Relaxed structures from a DFT study of Ta on Si's site at the perfect 60° dislocation in Si (Fd-3m)

They can include metastable forms and reference structures, such as a clean host or a free molecule. Learned potentials proposed many of the starting structures, and made any amorphous part.

The defect in the dipole's cell (Si575Ta, net moment 1 μB), relaxed in r2SCAN:
576
Lattice="18.2425 -18.9558 -1.0481 21.6862 18.9558 0.6063 0 0 15.3992" pbc="T T T"
Si 23.764 -0.375 -0.23
Si 17.619 -2.762 -0.068
Si 19.825 -16.199 0.018
Si 22.111 -15.395 0.028
Si 22.27 -5.901 0.046
Si 15.47 -3.604 0.005
Si 22.114 -3.537 -0.041
Si 24.319 -2.687 -0.041
Si 15.487 -15.413 0.088
Si 15.643 -13.067 0.148
Si 22.28 -13.023 0.075
Si 24.553 -12.252 0.113
Si 17.85 -12.24 0.097
Si 17.898 -9.882 0.112
Si 24.603 -9.851 0.107
Si 20.109 -9.072 0.084
Si 13.49 -6.854 0.149
Si 20.058 -6.708 0.051
Si 26.853 -6.597 0.115
Si 15.632 -5.96 0.088
Si 11.296 -3.184 0.143
Si 29.055 -3.221 0.099
Si 13.523 -9.178 0.181
Si 26.858 -9.039 0.166
Si 29.111 -5.712 0.176
Si 11.322 -9.933 0.347
Si 10.887 -0.936 0.332
Si 31.534 -2.578 0.399
Si 9.128 -6.153 0.485
Si 38.792 -0.423 0.527
Si 6.915 -6.8 0.606
Si 9.142 -3.865 0.59
Si 32.181 -0.279 0.585
Si 34.474 0.466 0.592
Si 4.991 -2.754 0.76
Ta 29.508 -0.212 0.833
Si 34.945 2.782 0.765
Si 30.726 3.702 0.915
Si 32.991 6.705 0.893
Si 5.433 -0.416 0.975
Si 7.707 0.309 1.042
Si 1.145 0.412 0.983
Si 30.776 6.014 1.011
Si 8.397 2.622 1.135
Si 28.601 9.848 1.141
Si 28.77 2.455 1.178
Si 10.837 3.297 1.339
Si 10.839 5.754 1.293
Si 26.469 6.754 1.32
Si 13.086 9.074 1.312
Si 26.415 9.084 1.3
Si 24.459 3.584 1.443
Si 17.673 5.917 1.425
Si 24.301 5.932 1.378
Si 13.091 6.645 1.355
Si 19.885 6.712 1.42
Si 19.837 9.075 1.397
Si 15.343 9.872 1.374
Si 22.05 9.876 1.372
Si 22.099 12.234 1.398
Si 15.392 12.268 1.379
Si 17.667 13.027 1.419
Si 24.31 13.05 1.35
Si 24.461 15.405 1.424
Si 15.614 2.729 1.486
Si 22.304 2.76 1.516
Si 17.822 3.551 1.501
Si 17.83 15.395 1.476
Si 20.117 16.19 1.485
Si 27.163 0.068 1.627
Si 13.966 -0.459 1.671
Si 20.52 -0.405 1.709
Si 16.102 0.39 1.653
Si 22.691 0.42 1.705
Si 18.754 -3.562 1.873
Si 25.647 -3.323 1.904
Si 14.37 -2.811 1.924
Si 20.937 -2.749 1.856
Si 16.529 -16.229 1.985
Si 18.767 -15.391 1.956
Si 18.942 -13.026 2.009
Si 21.182 -12.215 2.001
Si 21.242 -9.839 2.007
Si 16.796 -9.096 2.04
Si 23.485 -9.028 2.02
Si 16.738 -6.743 2.013
Si 23.467 -6.629 1.98
Si 18.922 -5.922 1.965
Si 25.715 -5.761 2.015
Si 12.36 -3.916 2.046
Si 27.986 -2.372 2.007
Si 14.575 -12.263 2.081
Si 14.611 -9.927 2.103
Si 27.977 -9.901 2.107
Si 30.235 -6.59 2.134
Si 12.43 -6.2 2.125
Si 32.525 -5.86 2.249
Si 10.232 -9.188 2.307
Si 32.649 -3.471 2.318
Si 10.227 -6.884 2.367
Si 34.994 -2.753 2.364
Si 8.122 -2.958 2.549
Si 35.504 -0.422 2.475
Si 37.775 0.389 2.468
Si 5.867 -5.976 2.553
Si 31.065 0.693 2.569
Si 5.937 -3.648 2.652
Si 33.943 3.611 2.719
Si 10.84 -0.904 2.776
Si 31.738 2.932 2.824
Si 34.055 5.938 2.796
Si 2.188 -0.403 2.908
Si 4.476 0.404 2.943
Si 8.562 -0.675 2.962
Si 4.953 2.744 3
Si 29.717 6.785 2.969
Si 29.696 9.094 3.032
Si 7.298 3.471 3.062
Si 7.422 5.866 3.093
Si 27.769 3.479 3.167
Si 27.606 5.862 3.162
Si 9.709 6.614 3.194
Si 11.964 9.925 3.215
Si 25.324 9.902 3.213
Si 12.143 2.628 3.318
Si 14.282 5.885 3.3
Si 21.006 5.921 3.349
Si 16.517 6.699 3.337
Si 23.193 6.725 3.3
Si 16.481 9.08 3.307
Si 23.141 9.077 3.286
Si 18.721 9.864 3.322
Si 18.775 12.233 3.34
Si 25.353 12.234 3.258
Si 21.017 13.03 3.333
Si 18.985 2.755 3.445
Si 25.583 2.812 3.38
Si 14.388 3.5 3.375
Si 21.169 3.564 3.423
Si 21.19 15.39 3.398
Si 23.436 16.212 3.377
Si 12.68 0.306 3.498
Si 17.21 -0.419 3.62
Si 23.906 -0.375 3.647
Si 19.371 0.408 3.606
Si 26.073 0.503 3.652
Si 15.485 -3.6 3.849
Si 22.129 -3.535 3.791
Si 17.631 -2.762 3.788
Si 24.35 -2.706 3.806
Si 19.826 -16.197 3.87
Si 15.486 -15.422 3.922
Si 22.107 -15.389 3.876
Si 22.278 -13.019 3.923
Si 17.851 -12.243 3.943
Si 20.11 -9.071 3.929
Si 20.061 -6.706 3.891
Si 15.64 -5.955 3.942
Si 22.275 -5.9 3.888
Si 11.216 -3.006 3.856
Si 15.641 -13.07 3.984
Si 24.55 -12.25 3.957
Si 17.898 -9.883 3.957
Si 24.603 -9.852 3.952
Si 26.856 -9.043 4.007
Si 26.859 -6.609 3.96
Si 29.112 -5.735 4.038
Si 29.143 -3.28 3.986
Si 13.545 -9.183 4.06
Si 13.513 -6.873 4.052
Si 11.339 -9.907 4.204
Si 31.55 -2.635 4.243
Si 9.135 -6.112 4.319
Si 32.202 -0.328 4.316
Si 6.923 -6.778 4.444
Si 9.132 -3.81 4.411
Si 38.804 -0.427 4.385
Si 34.49 0.415 4.405
Si 5.015 -2.756 4.626
Si 34.95 2.744 4.594
Si 1.134 0.416 4.828
Si 30.792 3.801 4.807
Si 33.016 6.743 4.753
Si 5.531 -0.428 4.865
Si 30.801 6.093 4.878
Si 7.875 0.288 4.979
Si 8.43 2.628 4.995
Si 28.605 9.866 4.978
Si 10.845 5.759 5.146
Si 26.47 6.756 5.056
Si 26.418 9.087 5.09
Si 10.852 3.305 5.196
Si 24.305 5.94 5.216
Si 13.095 6.649 5.204
Si 13.088 9.076 5.161
Si 19.837 9.076 5.248
Si 15.345 9.872 5.223
Si 22.051 9.877 5.219
Si 22.1 12.237 5.248
Si 15.396 12.266 5.231
Si 24.315 13.047 5.207
Si 15.602 2.731 5.332
Si 28.711 2.934 5.264
Si 17.817 3.548 5.349
Si 24.456 3.593 5.289
Si 17.669 5.916 5.275
Si 19.883 6.712 5.271
Si 17.67 13.023 5.27
Si 17.84 15.388 5.33
Si 24.474 15.405 5.286
Si 20.121 16.188 5.334
Si 22.304 2.762 5.353
Si 13.831 -0.501 5.492
Si 20.542 -0.406 5.535
Si 15.995 0.381 5.486
Si 22.705 0.422 5.52
Si 27.267 -0.318 5.632
Si 18.766 -3.564 5.721
Si 20.951 -2.75 5.698
Si 16.519 -16.231 5.833
Si 18.76 -15.401 5.808
Si 23.422 -6.691 5.828
Si 18.935 -5.922 5.813
Si 12.288 -3.741 5.81
Si 25.549 -3.492 5.773
Si 14.373 -2.81 5.76
Si 27.801 -2.632 5.839
Si 18.932 -13.039 5.86
Si 14.601 -12.273 5.933
Si 21.171 -12.234 5.852
Si 21.222 -9.864 5.856
Si 16.806 -9.092 5.89
Si 23.46 -9.072 5.87
Si 16.751 -6.737 5.861
Si 12.386 -6.066 5.941
Si 25.657 -5.873 5.864
Si 14.634 -9.947 5.961
Si 27.977 -9.898 5.954
Si 30.24 -6.605 5.988
Si 32.53 -5.873 6.109
Si 10.24 -9.15 6.152
Si 10.221 -6.847 6.21
Si 32.664 -3.489 6.163
Si 35.004 -2.758 6.219
Si 35.51 -0.429 6.316
Si 37.779 0.384 6.325
Si 31.406 0.649 6.278
Si 5.886 -5.975 6.407
Si 8.183 -2.96 6.421
Si 29.119 0.865 6.386
Si 5.981 -3.641 6.515
Si 34.007 3.628 6.556
Si 34.08 5.952 6.643
Si 2.164 -0.402 6.743
Si 31.822 2.937 6.653
Si 4.434 0.414 6.755
Si 4.951 2.748 6.842
Si 29.706 6.847 6.824
Si 8.76 -0.732 6.919
Si 7.297 3.485 6.902
Si 7.419 5.875 6.937
Si 29.701 9.144 6.882
Si 27.506 6.144 7.03
Si 9.707 6.619 7.041
Si 27.571 3.862 7.07
Si 23.202 6.733 7.144
Si 23.146 9.083 7.133
Si 11.968 9.917 7.071
Si 25.345 9.867 7.053
Si 25.373 12.212 7.102
Si 12.145 2.598 7.176
Si 25.548 2.793 7.219
Si 14.384 3.491 7.228
Si 14.278 5.878 7.152
Si 21.014 5.921 7.195
Si 16.513 6.696 7.187
Si 16.479 9.077 7.158
Si 18.719 9.863 7.173
Si 18.773 12.23 7.194
Si 21.013 13.028 7.183
Si 21.182 15.388 7.25
Si 23.422 16.212 7.223
Si 18.988 2.756 7.29
Si 21.173 3.562 7.269
Si 17.205 -0.415 7.429
Si 12.741 0.281 7.421
Si 19.377 0.406 7.426
Si 25.956 0.444 7.448
Si 23.814 -0.396 7.481
Si 22.103 -3.553 7.649
Si 17.623 -2.757 7.626
Si 19.827 -16.204 7.723
Si 22.111 -15.401 7.73
Si 20.05 -6.717 7.746
Si 22.26 -5.918 7.74
Si 15.475 -3.596 7.701
Si 24.31 -2.731 7.659
Si 15.487 -15.431 7.782
Si 15.641 -13.08 7.844
Si 22.276 -13.03 7.775
Si 24.549 -12.263 7.811
Si 17.847 -12.249 7.795
Si 17.893 -9.889 7.809
Si 24.595 -9.867 7.805
Si 20.103 -9.081 7.781
Si 13.501 -6.834 7.846
Si 26.843 -6.636 7.813
Si 15.642 -5.949 7.785
Si 29.095 -3.296 7.832
Si 11.296 -3.181 7.843
Si 13.542 -9.152 7.879
Si 26.851 -9.063 7.862
Si 29.098 -5.749 7.882
Si 11.343 -9.883 8.047
Si 10.884 -0.933 8.031
Si 31.538 -2.631 8.071
Si 9.128 -6.147 8.185
Si 32.231 -0.326 8.211
Si 6.914 -6.793 8.308
Si 9.142 -3.861 8.29
Si 38.802 -0.428 8.252
Si 34.505 0.399 8.258
Si 34.955 2.733 8.446
Si 4.99 -2.758 8.46
Si 30.797 3.836 8.604
Si 33.027 6.767 8.588
Si 5.428 -0.418 8.676
Si 7.703 0.307 8.742
Si 1.15 0.407 8.696
Si 30.813 6.122 8.705
Si 29.042 0.901 8.837
Si 8.395 2.62 8.834
Si 28.599 9.858 8.845
Si 28.635 3.149 8.979
Si 10.836 3.296 9.038
Si 10.838 5.752 8.992
Si 26.439 6.802 9.007
Si 13.088 9.067 9.015
Si 26.401 9.119 8.994
Si 24.316 13.036 9.047
Si 24.438 3.591 9.131
Si 17.673 5.922 9.122
Si 24.289 5.941 9.07
Si 13.092 6.641 9.056
Si 19.887 6.715 9.116
Si 19.839 9.078 9.096
Si 15.345 9.864 9.079
Si 22.052 9.882 9.065
Si 22.099 12.238 9.095
Si 15.396 12.256 9.089
Si 17.67 13.021 9.126
Si 24.462 15.395 9.124
Si 15.614 2.732 9.183
Si 22.29 2.755 9.21
Si 17.822 3.555 9.196
Si 17.838 15.387 9.191
Si 20.122 16.186 9.194
Si 16.101 0.393 9.348
Si 13.965 -0.456 9.368
Si 20.508 -0.41 9.394
Si 27.158 -0.288 9.404
Si 22.677 0.41 9.383
Si 20.927 -2.756 9.548
Si 18.746 -3.566 9.569
Si 25.53 -3.491 9.621
Si 14.374 -2.807 9.623
Si 16.521 -16.239 9.686
Si 18.758 -15.402 9.658
Si 18.93 -13.04 9.71
Si 21.168 -12.236 9.701
Si 21.219 -9.867 9.707
Si 16.796 -9.098 9.739
Si 23.456 -9.075 9.72
Si 16.736 -6.745 9.712
Si 23.416 -6.695 9.679
Si 18.919 -5.926 9.663
Si 25.649 -5.875 9.713
Si 12.363 -3.91 9.746
Si 27.768 -2.597 9.679
Si 14.577 -12.264 9.776
Si 14.612 -9.927 9.801
Si 27.973 -9.912 9.807
Si 30.226 -6.61 9.836
Si 12.436 -6.193 9.825
Si 10.238 -9.17 10.01
Si 32.517 -5.874 9.958
Si 32.629 -3.488 10.006
Si 31.139 0.704 10.02
Si 10.231 -6.869 10.07
Si 34.978 -2.757 10.071
Si 35.471 -0.425 10.192
Si 37.751 0.382 10.188
Si 5.868 -5.976 10.258
Si 8.123 -2.958 10.251
Si 5.938 -3.647 10.355
Si 33.955 3.611 10.383
Si 10.841 -0.902 10.477
Si 31.752 2.927 10.472
Si 34.058 5.941 10.484
Si 2.188 -0.408 10.619
Si 4.475 0.401 10.649
Si 8.563 -0.674 10.662
Si 4.952 2.741 10.703
Si 29.72 6.811 10.681
Si 29.701 9.115 10.74
Si 7.297 3.467 10.763
Si 7.419 5.861 10.793
Si 27.547 6.039 10.917
Si 9.707 6.607 10.895
Si 11.961 9.912 10.919
Si 25.325 9.898 10.932
Si 12.143 2.629 11.018
Si 27.626 3.718 10.994
Si 14.283 5.883 11.001
Si 21.003 5.923 11.047
Si 16.519 6.698 11.04
Si 23.184 6.742 10.992
Si 16.483 9.078 11.013
Si 23.136 9.089 10.983
Si 18.724 9.863 11.026
Si 18.778 12.231 11.047
Si 25.354 12.231 10.966
Si 21.019 13.028 11.037
Si 18.979 2.755 11.142
Si 25.528 2.813 11.068
Si 14.39 3.499 11.075
Si 21.16 3.565 11.119
Si 21.191 15.388 11.107
Si 23.438 16.205 11.081
Si 12.682 0.307 11.198
Si 17.205 -0.421 11.315
Si 23.859 -0.388 11.323
Si 19.364 0.407 11.296
Si 26.003 0.499 11.287
Si 15.485 -3.602 11.55
Si 22.089 -3.551 11.496
Si 17.631 -2.763 11.488
Si 24.296 -2.729 11.504
Si 19.819 -16.201 11.573
Si 15.464 -15.432 11.616
Si 22.102 -15.394 11.579
Si 22.272 -13.027 11.624
Si 17.84 -12.252 11.643
Si 20.1 -9.083 11.631
Si 20.046 -6.718 11.594
Si 15.64 -5.958 11.643
Si 22.257 -5.917 11.59
Si 11.219 -3.004 11.557
Si 15.629 -13.078 11.683
Si 24.545 -12.261 11.659
Si 17.888 -9.891 11.659
Si 24.591 -9.867 11.654
Si 26.846 -9.065 11.711
Si 26.831 -6.641 11.663
Si 29.079 -5.752 11.727
Si 29.052 -3.305 11.67
Si 13.544 -9.187 11.759
Si 13.513 -6.877 11.752
Si 11.338 -9.913 11.903
Si 31.469 -2.642 11.908
Si 9.137 -6.109 12.024
Si 31.978 -0.308 12
Si 9.135 -3.808 12.114
Si 38.781 -0.426 12.101
Si 34.346 0.42 12.078
Si 6.925 -6.777 12.151
Si 5.017 -2.755 12.328
Si 34.92 2.733 12.276
Si 33.016 6.735 12.445
Si 1.121 0.413 12.537
Si 30.818 3.764 12.484
Si 5.537 -0.427 12.567
Si 30.805 6.065 12.571
Si 7.879 0.288 12.68
Si 8.431 2.628 12.697
Si 28.606 9.867 12.692
Si 10.845 5.759 12.848
Si 26.413 9.11 12.838
Si 28.705 2.993 12.931
Si 10.853 3.305 12.898
Si 24.285 5.969 12.91
Si 13.096 6.647 12.907
Si 26.454 6.786 12.852
Si 13.088 9.074 12.865
Si 15.344 9.874 12.93
Si 22.052 9.875 12.923
Si 15.392 12.27 12.939
Si 24.317 13.045 12.914
Si 15.602 2.728 13.033
Si 24.421 3.632 12.97
Si 17.67 5.913 12.977
Si 19.884 6.709 12.973
Si 19.838 9.073 12.95
Si 22.102 12.234 12.951
Si 17.667 13.025 12.975
Si 17.824 15.393 13.037
Si 24.478 15.403 12.99
Si 20.111 16.187 13.041
Si 22.286 2.767 13.054
Si 17.817 3.545 13.051
Si 13.833 -0.504 13.193
Si 20.521 -0.407 13.23
Si 15.998 0.378 13.187
Si 22.675 0.424 13.202
Si 27.113 -0.314 13.264
Si 18.759 -3.567 13.428
Si 20.941 -2.75 13.407
Si 16.497 -16.229 13.531
Si 18.746 -15.403 13.507
Si 23.411 -6.697 13.532
Si 18.93 -5.926 13.518
Si 12.288 -3.747 13.511
Si 25.503 -3.501 13.464
Si 14.373 -2.814 13.461
Si 27.727 -2.614 13.518
Si 18.925 -13.041 13.56
Si 14.589 -12.282 13.634
Si 21.166 -12.237 13.552
Si 21.217 -9.868 13.558
Si 16.8 -9.097 13.592
Si 23.454 -9.076 13.571
Si 16.746 -6.742 13.565
Si 12.384 -6.074 13.642
Si 25.641 -5.877 13.565
Si 14.627 -9.956 13.662
Si 27.974 -9.897 13.659
Si 30.231 -6.59 13.679
Si 32.514 -5.847 13.807
Si 32.614 -3.446 13.846
Si 10.237 -9.166 13.853
Si 10.22 -6.86 13.911
Si 34.966 -2.741 13.917
Si 35.399 -0.399 14.005
Si 37.714 0.394 14.023
Si 31.266 0.656 14.043
Si 28.906 0.897 14.019
Si 5.885 -5.972 14.111
Si 8.185 -2.958 14.123
Si 5.983 -3.64 14.217
Si 33.994 3.61 14.244
Si 34.066 5.935 14.341
Si 2.169 -0.401 14.44
Si 31.808 2.919 14.367
Si 4.438 0.416 14.454
Si 4.952 2.75 14.542
Si 29.713 6.81 14.529
Si 8.764 -0.732 14.62
Si 7.298 3.486 14.604
Si 7.419 5.876 14.64
Si 29.703 9.115 14.584
Si 9.707 6.62 14.745
Si 27.544 6.036 14.775
Si 23.145 9.081 14.84
Si 11.962 9.924 14.77
Si 25.34 9.879 14.785
Si 25.371 12.221 14.818
Si 12.146 2.597 14.877
Si 25.535 2.863 14.879
Si 14.386 3.489 14.93
Si 27.669 3.72 14.891
Si 14.279 5.876 14.853
Si 21.012 5.919 14.901
Si 16.513 6.693 14.889
Si 23.198 6.731 14.856
Si 16.479 9.074 14.859
Si 18.719 9.861 14.874
Si 18.773 12.228 14.892
Si 21.013 13.025 14.885
Si 21.182 15.385 14.948
Si 23.422 16.215 14.921
Si 18.986 2.752 14.995
Si 21.171 3.56 14.977
Si 17.206 -0.419 15.135
Si 12.743 0.279 15.122
Si 19.379 0.404 15.134
Si 25.862 0.54 15.093
